bare monoclinic HfO2(001), surface Hf atom (bonded to 4 O and 2 H; 0.9 Å below the adsorbate-free surface's top heavy atom) beside reacted SiH4 (split into SiH3 (on Hf and O) and H (on Hf)), coverage 0.95 per nm²
functional: r2SCAN+rVV10
remark: the surface is metastable, as it has a lower form; other products may be lower
shortest Hf-O bond distance: 1.91 Å
max. Hf-O bond distance: 2.11 Å
shortest Hf-H bond distance: 1.97 Å
max. Hf-H bond distance: 2.21 Å

exchange reaction ZrCl4(g) + Zn(C2H5)2(g) → Zr(C2H5)Cl3(g) + Zn(C2H5)Cl(g)
functional: PW6B95-D3(BJ)//ωB97X-D3(BJ)
remark: not checked against measurements; the saddle lies below the separated products
activation enthalpy ΔH‡ at 298 K for the singlet pathway from isolated reactants: -24.5 kJ/mol

adsorbed HBr on β-Si3N4(0001) with surface densities of 6.0 nm⁻² NH2 and 6.0 nm⁻² NH, coverage 0.67 per nm², reacted: split into Br (unbound) and H (on N), 1 Br-H bond opened
functional: RPBE-D3//r2SCAN+rVV10
remark: not checked against measurements; other products may be lower
reactive adsorption energy from the gas (negative if exothermic): -1.16 eV

zinc-blende SiGe (F-43m), B on Ge's site next to a vacancy of Si, an ordered alloy, net spin 2 μB at charge -1 and 1 μB at charge -2
functional: HISS
remark: the spin is unsure; the pair isn't bound at some charges; this method missed its lab check
(-/2-) CTL above the VBM: 1.16 eV
(-/2-) CTL below the CBM: 0.19 eV

Ba-doped Sr2TiO4 (Ruddlesden-Popper phase, 1 Sr replaced per 4 formula units), P4mm, zero stress, ideal RP cell axes, a ≤ b
functional: DFT-PBEsol
remark: not checked against measurements; includes local shifts around the defects
average polar shift of Ti in the a direction: 0.000 Å
b component of the average Ti polar displacement: 0.000 Å
polar displacement parallel to c averaged over titanium sites: 0.001 Å

W(110) (clean surface), reaction MoF6 → MoF5* + F* at a full inhibitor layer of aniline (bound by aniline → C6H6N* + ½ H2; 2.0 per nm²), 1.48 nm² periodic slab, gas held at 10 Pa
functional: transition-state theory on r2SCAN+rVV10
remark: not checked against measurements; an unconfirmed saddle; other bonds change too; with estimated vibrations
base-10 logarithm of the per-site net rate in s⁻¹ at 250 °C, assuming no competing reactions: 4.2
base-10 logarithm of the per-site net rate in s⁻¹ at 400 °C, assuming no competing reactions: 4.1
base-10 logarithm of the per-site net rate in s⁻¹ at 550 °C, assuming no competing reactions: 3.8

amorphous Ga-Zn oxide (Ga:Zn = 1:1), Zn atom (neighbours O at 1.92, 1.96, 1.98 and 2.01 Å; nearest metal Zn at 2.92 Å; 4.99 Å from the defect) at an O vacancy (charge +1; the missing O was bonded to 2 Ga and 1 Zn; nearest metals Ga at 1.9 Å, Ga at 1.9 Å, Ga at 3.5 Å, Ga at 3.6 Å and Zn at 3.6 Å)
functional: HSE06 on r2SCAN geometries
remark: not checked against measurements; a learned potential made the glass; the structure isn't a minimum in HSE06; the isotropic part lacks core polarization; this form is never the stable one in HSE06
Fermi contact term a_iso for ⁶⁷Zn: 7.1 MHz
principal ⁶⁷Zn HFCC (smallest in magnitude): 6.0 MHz
⁶⁷Zn hyperfine principal value (intermediate in magnitude): 6.4 MHz
⁶⁷Zn hyperfine tensor eigenvalue of greatest magnitude: 9.0 MHz

tetragonal ZrO2, boron at the oxygen position, each chemical potential set to the energy per atom of the pure element
functional: DFT-HSE06
remark: an unsure finite-size correction; not checked against measurements
formation energy ΔEf with the Fermi level at the center of the bandgap: -0.26 eV
stable charge state q at midgap EF: 5 e
defect formation energy at the valence band maximum (q = +5): -14.61 eV